DFT results

## Sc2Pd9Te (P4/mmm), Pt-on-Pd substitution (PtPd) (site 4 of 4), 11.1% Pt-doped
PBEsol results
D(E) averaged from about 0.4 eV below to about 0.4 eV above E_F: 0.620 states/eV per atom

## TiPt3Si6 (P3m1), neutral Pt vacancy (site 1 of 3), 30-atom cell
r²SCAN results
D(E) averaged from about 0.4 eV below to about 0.4 eV above E_F: 0.369 states/eV per atom

## YScFe2CGe2 (Cm), neutral Fe antisite on the C site (FeC), calculated in a cell of 28 atoms
HSE06 results
D(E) averaged from about 0.4 eV below to about 0.4 eV above E_F: 0.363 states/eV per atom

## LaIrCoSi2 (I-4m2), Zn substituting for Co, 1 in 5
PBEsol results
D(E) averaged from about 0.4 eV below to about 0.4 eV above E_F: 0.586 states/eV per atom

## Pt3Ag (I4/mmm)
r²SCAN results
D(E) averaged from about 0.4 eV below to about 0.4 eV above E_F: 1.049 states/eV per atom

## Y2PtNiC (P4/mmm), neutral Ni vacancy, 30-atom cell
N12 results
D(E) averaged from about 0.4 eV below to about 0.4 eV above E_F: 0.550 states/eV per atom

## GeSiC3 (Imm2), Ga-on-C substitution (GaC) (next to 3 C), 1-in-30 replacement
HSE06 results
D(E) averaged from about 0.4 eV below to about 0.4 eV above E_F: 0.068 states/eV per atom

## EuNiGe3 (I4mm), neutral Ni vacancy (VNi), calculated in a cell of 25 atoms
r²SCAN results
D(E) averaged from about 0.4 eV below to about 0.4 eV above E_F: 0.950 states/eV per atom
spin polarization around the Fermi energy: 66.86 %
total magnetic moment per cell: 33.96 μ_B
maximum spin magnetic moment on a single atom: 6.808 μ_B

## Hf6PtBi (Pm-3)
HSE12 results
D(E) averaged from about 0.4 eV below to about 0.4 eV above E_F: 0.502 states/eV per atom

## SrZn3Ga2 (P6/mmm), neutral O interstitial (O_i), calculated in a cell of 36 atoms
HSE06 results
D(E) averaged from about 0.4 eV below to about 0.4 eV above E_F: 0.265 states/eV per atom

## Hf3ZrP4 (P3m1), neutral Hf antisite on the Zr site (HfZr), calculated in a cell of 32 atoms
PBEsol results
D(E) averaged from about 0.4 eV below to about 0.4 eV above E_F: 0.263 states/eV per atom

## Sc3Ir2NiSn3 (P31m), neutral Sn vacancy (VSn), calculated in a cell of 27 atoms
LAK results
D(E) averaged from about 0.4 eV below to about 0.4 eV above E_F: 0.414 states/eV per atom

## WC-type ZrTe, Pb-on-Zr substitution (PbZr), 1-in-18 replacement
r²SCAN results
D(E) averaged from about 0.4 eV below to about 0.4 eV above E_F: 0.319 states/eV per atom

## Y6Pd3In23Sn (P2/m)
OFR2 results
D(E) averaged from about 0.4 eV below to about 0.4 eV above E_F: 0.383 states/eV per atom

## Cr4ZnGaS8 (I-4m2), neutral Cr vacancy (VCr), calculated in a cell of 28 atoms
r²SCAN results
D(E) averaged from about 0.4 eV below to about 0.4 eV above E_F: 0.111 states/eV per atom
spin polarization around the Fermi energy: 90.70 %
total magnetic moment per cell: 19.99 μ_B
maximum spin magnetic moment on a single atom: 2.891 μ_B

## Zr5Te6 (P-3m1), Y substituting for Zr (site 1 of 4), 1 in 15
vdW-DF-cx results
D(E) averaged from about 0.4 eV below to about 0.4 eV above E_F: 0.656 states/eV per atom

## Nb2CoRh (C2/m)
PBEsol results
D(E) averaged from about 0.4 eV below to about 0.4 eV above E_F: 1.060 states/eV per atom
highest Gamma-point phonon wavenumber of the calculated cell: 259.6 cm^-1

## TiNbGe (P-62m), neutral Nb vacancy (VNb), calculated in a cell of 27 atoms
PBEsol results
D(E) averaged from about 0.4 eV below to about 0.4 eV above E_F: 0.637 states/eV per atom

## SrPdRhGe2 (P4/nmm)
SG4 results
D(E) averaged from about 0.4 eV below to about 0.4 eV above E_F: 0.448 states/eV per atom

## La4GaSb (C2/c), neutral La antisite on the Sb site (LaSb), calculated in a cell of 24 atoms
r2SCAN+D4 results
D(E) averaged from about 0.4 eV below to about 0.4 eV above E_F: 1.040 states/eV per atom

## Ba3Sr (Cmcm), neutral Ba vacancy (VBa) (next to 4 Ba and 4 Sr), calculated in a cell of 32 atoms
HISS results
D(E) averaged from about 0.4 eV below to about 0.4 eV above E_F: 1.310 states/eV per atom

## PtNi2Ga (I-4m2)
rev-vdW-DF2 results
D(E) averaged from about 0.4 eV below to about 0.4 eV above E_F: 1.178 states/eV per atom

## Pt6Ge3Si (C2/m), neutral Pt antisite on the Ge site (PtGe) (8-fold site), calculated in a cell of 30 atoms
optB88-vdW results
D(E) averaged from about 0.4 eV below to about 0.4 eV above E_F: 0.350 states/eV per atom

## Mn3Sn (P63/mmc), Be-on-Sn substitution (BeSn), 1-in-6 replacement
PBEsol results
D(E) averaged from about 0.4 eV below to about 0.4 eV above E_F: 1.291 states/eV per atom
spin polarization around the Fermi energy: 37.79 %
total magnetic moment per cell: 25.46 μ_B
maximum spin magnetic moment on a single atom: 1.773 μ_B

## NbPtB (Cmcm), neutral O interstitial (O_i), calculated in a cell of 30 atoms
r²SCAN results
D(E) averaged from about 0.4 eV below to about 0.4 eV above E_F: 0.354 states/eV per atom

## MgTa3Fe8 (Cm)
r²SCAN results
D(E) averaged from about 0.4 eV below to about 0.4 eV above E_F: 0.655 states/eV per atom
spin polarization around the Fermi energy: 9.25 %
maximum spin magnetic moment on a single atom: 2.452 μ_B

## Sc2SbBi (P63/mmc), P-on-Sb substitution (PSb), 25% P-doped
HSE06 results
D(E) averaged from about 0.4 eV below to about 0.4 eV above E_F: 0.171 states/eV per atom

## Sc3AgAl3Ge2 (P31m)
r²SCAN results
D(E) averaged from about 0.4 eV below to about 0.4 eV above E_F: 0.455 states/eV per atom

## CoCrAs2 (Pmn21), (100) surface, 5.2 Å film
HSEsol results
D(E) averaged from about 0.4 eV below to about 0.4 eV above E_F: 0.246 states/eV per atom
spin polarization around the Fermi energy: 42.18 %
maximum spin magnetic moment on a single atom: 3.490 μ_B

## Ca2Zn7Al (P-4m2), Sc-on-Ca substitution (ScCa), 1-in-8 replacement
r²SCAN results
D(E) averaged from about 0.4 eV below to about 0.4 eV above E_F: 0.415 states/eV per atom

## CaCuSn (P31m)
r²SCAN results
D(E) averaged from about 0.4 eV below to about 0.4 eV above E_F: 0.434 states/eV per atom

## Rh2PdSn (I4/mmm)
vdW-DF-cx results
D(E) averaged from about 0.4 eV below to about 0.4 eV above E_F: 1.122 states/eV per atom